First-principles data

According to MS-PBEl, a (001)-oriented slab of CuNiTe (about 12 Å thick (on the ordered crystal's own axes), with Ag for the outermost Cu) has a calculated bandgap energy of 0.00 eV.